Calculations on the recoil ejection of Hf from the surface of reconstructed bare monoclinic HfO2(001) with O then replaced by S at 0.9 per nm² (kick along the outward normal to the Hf atom, which has 5 Hf-O and 1 Hf-S bonds to the surface and lies 0.88 Å below the highest atom, 1.06 nm² cell at 0 K, one trajectory after a recoil of 15.38 eV) with r2SCAN molecular dynamics (remark: may be off, as the trajectory didn't conserve energy well) yield a potential energy change at 131.11 fs of 11.28 eV, a potential energy change at 172.74 fs of 11.77 eV, a potential energy change at 219.7 fs of 11.86 eV and a potential energy change at 269.36 fs of 12.30 eV. Calculations on the recoil ejection of Zn from the surface of a-InGaZnO4 with OH (reconstructed), OH → Cl at 3.4 nm⁻² (kick along the outward normal to the Zn atom, which has 3 Zn-O and 1 Zn-Cl bonds to the surface and lies 1.79 Å below the highest atom, 1.16 nm² cell at 0 K, one trajectory after a recoil of 14.59 eV) with r2SCAN molecular dynamics (remark: a learned potential made the glass) yield a potential energy change at 192.41 fs of 10.77 eV.